DFT results

Calculations on BiTl₂P₂S₇ [C2/c, #15] with revTPSS yield a lattice parameter along the a axis of 23.192 Å, a unit cell dimension b of 6.723 Å, a length of lattice vector c of 18.836 Å and an angle between the a and c axes of 120.89 degrees. Calculations on KTP-type KTiO₅As with PBE0 yield a formation enthalpy of -2.25 eV atom⁻¹.